DFT results

HRhS2 (Pmn2_1), 2D sheet, layer number N = 1 by MACE-MPA-0+D3(BJ) (machine-learned potential) => ΔH_f -0.36 eV atom⁻¹
InPbClI2 (Cmcm), sheet, 1 layer by SOGGA (remark: doubtful: it includes the strain energy of another functional's geometry) => ΔH_f -0.70 eV atom⁻¹
Zr3Zn3N (Fd-3m) by OFR2 (remark: doubtful: it includes the strain energy of another functional's geometry) => ΔH_f -0.85 eV atom⁻¹
CuTeSe (P2_13) by r²SCAN => ΔH_f -0.07 eV atom⁻¹
LiCuAl2Se4 (I-42m) by GGA-PBEsol => ΔH_f -0.81 eV atom⁻¹
Y4Zr2As5P (Cm) by r²SCAN => ΔH_f -1.68 eV atom⁻¹
WPd2 (Immm) by HSE (remark: doubtful: it includes the strain energy of another functional's geometry) => ΔH_f -0.10 eV atom⁻¹
K4TlInCl6 (C2/m) by DFT-LDA (remark: doubtful: it includes the strain energy of another functional's geometry) => ΔH_f -1.70 eV atom⁻¹
K4AuCuAs2 (C2/m) by MS1 => ΔH_f -0.47 eV atom⁻¹
V3Ga2N (P4_132) by HSE => ΔH_f -0.69 eV atom⁻¹
CaMgAg2Au3 (C2) by BEEF-vdW => ΔH_f -0.45 eV atom⁻¹
Ti2Nb3N5 (C2/m) by PET-MAD-S 1.6 (machine-learned potential) => ΔH_f -1.49 eV atom⁻¹
Cd2Hg4S3Se3 (Cm) by r2SCAN+D4+SOC => ΔH_f -0.44 eV atom⁻¹
BaAgGa3 (I4mm) by r²SCAN => ΔH_f -0.40 eV atom⁻¹
Ge2STe (P2_1/m) by DFT-LDA (remark: doubtful: it includes the strain energy of another functional's geometry) => ΔH_f -0.16 eV atom⁻¹
Co7Ni (Fm-3m) by r²SCAN => ΔH_f -0.02 eV atom⁻¹
Ti5Mn4Fe (P4/mmm) by PET-OMat-S (machine-learned potential) => ΔH_f -0.32 eV atom⁻¹
Mg4In3 (P6_3/m) by DFT-LDA (remark: doubtful: it includes the strain energy of another functional's geometry) => ΔH_f -0.09 eV atom⁻¹
Pd8Al2Sb (C2/m) by r2SCAN+SOC (remark: doubtful: it includes the strain energy of another functional's geometry) => ΔH_f -0.59 eV atom⁻¹
MgHgZn2Se3S (Cm) by GGA-PBEsol => ΔH_f -0.70 eV atom⁻¹
Ta2V3Sn (P6_3/mmc) by MS-PBEl (remark: doubtful: it includes the strain energy of another functional's geometry) => ΔH_f -0.08 eV atom⁻¹
Si3CSn2 (Cm) by PET-OMAD-S (machine-learned potential) => ΔH_f 0.26 eV atom⁻¹
W2C3 (Imm2) by r²SCAN => ΔH_f 0.73 eV atom⁻¹
ZrCo6Si6 (P6/mmm) by GGA-PBEsol => ΔH_f -0.69 eV atom⁻¹